Simulation summary

Formula	Space group	Functional	Density of states at the Fermi level [per eV per atom]
GdHg	Pm-3m	r²SCAN	0.66
Pt2FeGe	Fmmm	r²SCAN	0.31
Ba3Sr3Pd4	Amm2	r²SCAN	0.29
TiPdPtGa	F-43m	r²SCAN	0.73
Sn4Sb3	R-3m	r2SCAN+rVV10	0.31
YPt4GaAl2	R-3m	r²SCAN	0.20
Sc6IrSe2	P-62m	r²SCAN	0.93
Hf4RhCu	P4/mmm	r²SCAN	0.55